compound; case; method; dNN(Y–Sb) at q = 0 [Å]; off-center displacement of Y (charge state 0) [Å]
indium antimonide; yttrium at the indium position; DD-RSH-CAM; 2.92; 0.19